{"compound": "trigonal In₂GaAs₃", "space_group": "#156", "system": "point defect Hᵢ⁰, vs. pure elements, 24 atoms/cell", "method": "PET-MAD-S 1.6+D3(BJ) (machine-learned potential)", "defect formation energy [eV]": 0.9}
{"compound": "trigonal ordered Hg₀.₅Zn₀.₅S", "space_group": "#156", "system": "(11-20) face, 4.0 Å thick", "method": "PBE", "E_vac − E_VBM [eV]": 6.1}
{"compound": "trigonal ordered Sn₀.₂₅Si₀.₇₅", "space_group": "#156", "method": "PBEsol", "average volume per atom [Å3/atom]": 23}
{"compound": "orthorhombic InGaAlSb₃", "space_group": "#44", "system": "(100) face, 4.4 Å thick", "method": "PBEsol", "E_vac − E_VBM [eV]": 4.8}
{"compound": "monoclinic HfSSe", "space_group": "#12", "method": "r²SCAN+rVV10", "calculated bandgap energy [eV]": 1.0}
{"compound": "MoW2S6", "system": "neutral Mo vacancy in a sheet, 36-atom cell", "method": "PBE+rVV10L", "E_vac − E_CBM [eV]": 5.4}
{"compound": "Sb2Te3", "space_group": "R-3m", "system": "sheet, 2 layers", "method": "LDA", "E_vac − E_CBM [eV]": 4.6}
{"compound": "beta-NaFeO2-type magnesium silicon nitride", "system": "(010) face, 13.0 Å thick", "method": "PBE", "surface formation energy [J/m²]": 1.9}
{"compound": "orthorhombic tantalum(V) oxide", "space_group": "#65", "system": "(010) face, 13.0 Å thick", "method": "PBE", "E_vac − E_CBM [eV]": 4.8, "experiment": "Ta2O5 (phase not stated): electron affinity = 3.2 eV"}
{"compound": "CoNi2Si6", "space_group": "Immm", "system": "(100) surface, 7.6 Å film", "method": "PBE", "surface formation energy [J/m²]": 1.4}
{"compound": "monoclinic ordered Mg₀.₈Zn₀.₂O", "space_group": "#12", "system": "(100) face, 12.9 Å thick", "method": "r²SCAN+rVV10", "remark": "doubtful: it includes the strain energy of another functional's geometry", "surface formation energy [J/m²]": 3.5}
{"compound": "monoclinic BiSbTe₄", "space_group": "#12", "system": "(010) face, 6.9 Å thick", "method": "r2SCAN", "remark": "doubtful: it includes the strain energy of another functional's geometry", "surface formation energy [J/m²]": 0.2}
{"compound": "monoclinic Cd₂Hg₃ZnTe₆", "space_group": "#8", "method": "MACE-MPA-0 (machine-learned potential)", "average volume per atom [Å3/atom]": 36}
{"compound": "tetragonal SrScSi₄", "space_group": "#119", "system": "(100) face, 6.3 Å thick", "method": "r2SCAN", "avg. NN distance r_NN [Å]": 2.529, "film thickness t from the outermost nuclear positions [Å]": 4.460, "minimum interatomic distance [Å]": 2.246}
{"compound": "L10 PtZn", "system": "(110) face, 10.2 Å thick", "method": "PBE", "vacuum work function [eV]": 4.6}
{"compound": "SnSSe", "space_group": "Imma", "system": "(110) surface, 10.6 Å film", "method": "PBE+D3(BJ)", "E_vac − E_CBM [eV]": 5.1}